{"formula": "Al5GaN6", "sg": "P31m, trigonal", "xc": "optB88-vdW", "hole mass (harmonic mean over directions) [m_e]": 0.616}
{"formula": "Pt2Ni2GeSi3", "sg": "Pm", "case": "+1.5% uniaxial strain along [100]", "xc": "PBE", "lattice constant a [Å]": 5.534, "lattice constant b [Å]": 3.480, "lattice constant c [Å]": 5.921, "density [g/cm³]": 9.676, "mean distance to the nearest neighbour [Å]": 2.351, "shortest distance from Ni to its first shell of neighbours [Å]": 2.322}
{"formula": "GeC (germanium carbide)", "sg": "Cm, monoclinic", "case": "+2.4% uniaxial strain along [010]", "xc": "PBEsol", "lattice constant a [Å]": 10.09, "lattice constant b [Å]": 3.007, "lattice constant c [Å]": 6.880, "density [g/cm³]": 5.621, "mean distance to the nearest neighbour [Å]": 1.859, "shortest distance from Ge to its first shell of neighbours [Å]": 1.945}
{"formula": "In2Ga3N5", "sg": "R3m, rhombohedral", "xc": "PW91", "volume [Å³/atom]": 13.7}
{"formula": "PtNi4Cu5", "sg": "P4/mmm, tetragonal", "xc": "EAM (force field)", "remark": "doubtful: it relaxed to a cell whose proportions differ from the given one's by over 8%", "elastic constant C11 [GPa]": 94.71, "elastic constant C12 [GPa]": 146.8, "elastic constant C13 [GPa]": 103.6, "elastic constant C33 [GPa]": 176.3, "elastic constant C44 [GPa]": 72.25}
{"formula": "Ge2SiC", "sg": "Cm, monoclinic", "xc": "MACE-MPA-0 (machine-learned potential)", "formation energy [eV/atom]": 0.35}
{"formula": "LaScTa2O8", "sg": "Cm, monoclinic", "xc": "PBE", "calculated band gap [eV]": 3.42}
{"formula": "LaYV2O6", "sg": "Pmn2_1, orthorhombic", "case": "+4.5% shear strain between [001] and [100]", "xc": "PBEsol", "mean distance to the nearest neighbour [Å]": 2.048, "shortest distance from V to its first shell of neighbours [Å]": 1.971, "longest distance from V to its first shell of neighbours [Å]": 2.019}
{"formula": "SnGeO4", "sg": "F-43m, cubic", "xc": "PBEsol", "electron effective mass [m_e]": 0.29}
{"formula": "Gd2Ir3Al9", "sg": "Cmcm", "xc": "PBE+U", "volume [Å³/atom]": 17.0}
{"formula": "Ga3AlN4", "sg": "Cm", "case": "Cm order with 29% unlike pairs", "xc": "PBE", "density [g/cm³]": 5.284, "mean distance to the nearest neighbour [Å]": 1.943, "lattice constant a [Å]": 10.58, "lattice constant b [Å]": 3.192, "lattice constant c [Å]": 11.05, "β of the conventional cell [°]": 100.1}
{"formula": "TaPtS4", "sg": "P2/m", "xc": "SevenNet-l3i5 (machine-learned potential)", "remark": "doubtful: it includes the strain energy of another functional's geometry", "formation energy [eV/atom]": -0.67}
{"formula": "BaSr2Ru3O9", "sg": "P4/mmm, tetragonal", "case": "+0.5% biaxial strain in the (100) plane", "xc": "PBEsol", "remark": "doubtful", "magnetic moment [μB/atom]": 0.32}
{"formula": "Ge2SSe", "case": "sheet, +1% biaxial strain in its plane", "xc": "PBE", "calculated band gap [eV]": 1.19}
{"formula": "PbSn", "sg": "F222, orthorhombic", "xc": "LDA", "formation energy [eV/atom]": 0.05}
{"formula": "TlAsGe2N4", "sg": "I-4, tetragonal", "xc": "PBEsol", "remark": "doubtful", "formation energy [eV/atom]": 0.42}
{"formula": "BiSbSeTe2", "sg": "R3m, rhombohedral", "case": "+3.6% biaxial strain in the (0001) plane, other dimensions held", "xc": "PBE+D3(BJ)", "mean distance to the nearest neighbour [Å]": 3.062, "shortest distance from Sb to its first shell of neighbours [Å]": 3.038, "longest distance from Sb to its first shell of neighbours [Å]": 3.067}
{"formula": "Mn3Ag2Al5", "sg": "P4/mmm, tetragonal", "xc": "MACE-MPA-0 (machine-learned potential)", "elastic constant C44 [GPa]": 40.72, "Poisson's ratio (Hill average)": 0.332, "longitudinal speed of sound in a polycrystal [km/s]": 5.353, "transverse speed of sound in a polycrystal [km/s]": 2.683, "elastic Debye temperature [K]": 366.8}
{"formula": "DyFeCo4", "sg": "P-6m2, hexagonal", "xc": "PBEsol", "spin polarisation near the Fermi level [%]": -79.96, "largest spin moment on one atom [μB]": 4.595}
{"formula": "TaSe2 (tantalum diselenide)", "case": "2D sheet", "xc": "PBEsol", "remark": "without LO-TO splitting", "highest zone-center phonon [cm-1]": 268}
{"formula": "InGaAl4N6", "sg": "Cm, monoclinic", "xc": "r2SCAN+rVV10", "calculated band gap [eV]": 2.93}
{"formula": "MgPbSe2", "sg": "P4mm, tetragonal", "case": "at 2 GPa", "xc": "vdW-DF-cx", "calculated band gap [eV]": 0.00}
{"formula": "SnSeTe", "case": "sheet, +2.4% biaxial strain in its plane", "xc": "PW91", "remark": "doubtful", "energy relative to the unstrained cell [meV/atom]": 9.138}
{"formula": "CdHgS2", "sg": "P3m1, trigonal", "case": "-2% uniaxial strain along [0001]", "xc": "PBE", "energy relative to the unstrained cell [meV/atom]": 1.868, "uniaxial stress, positive in tension [GPa]": -1.110}
{"formula": "GeMo2SnTe6", "sg": "R3, rhombohedral", "xc": "rev-vdW-DF2", "lattice constant a [Å]": 7.228, "lattice constant c [Å]": 19.23, "density [g/cm³]": 6.580, "mean distance to the nearest neighbour [Å]": 2.765, "shortest distance from Sn to its first shell of neighbours [Å]": 3.024, "longest distance from Sn to its first shell of neighbours [Å]": 3.707}
{"formula": "Gd2Ag5Al5", "sg": "Pmmm", "xc": "PBE+U", "formation energy [eV/atom]": -0.33}
{"formula": "Ga2AlN3", "sg": "P3m1, trigonal", "case": "+0.8% biaxial strain in the (10-10) plane", "xc": "PET-MAD-S 1.6 (machine-learned potential)", "volume [Å³/atom]": 11.2}
{"formula": "Sc2TaNbO8", "sg": "Immm, orthorhombic", "xc": "PBEsol", "electron effective mass [m_e]": 0.89}
{"formula": "Sn3GeS2Se6", "sg": "P-3m1, trigonal", "case": "+1.6% biaxial strain in the (0001) plane", "xc": "PBE+D3(BJ)", "energy relative to the unstrained cell [meV/atom]": 4.461, "mean in-plane stress, positive in tension [GPa]": 1.810}
{"formula": "ZnIn2S4 (zinc indium sulfide)", "case": "2D sheet, +3% uniaxial strain along a shortest lattice vector", "xc": "LDA", "energy relative to the unstrained cell [meV/atom]": 3.714, "uniaxial stress, positive in tension [N/m]": 2.549}
{"formula": "ZrSnS4", "case": "2D sheet, on the lattice of ZrSnSe4", "xc": "HSE06", "electron affinity [eV]": 6.08}
{"formula": "Pt2SSe3", "sg": "P3m1", "xc": "LDA", "remark": "doubtful: it includes the strain energy of another functional's geometry", "formation energy [eV/atom]": -0.40}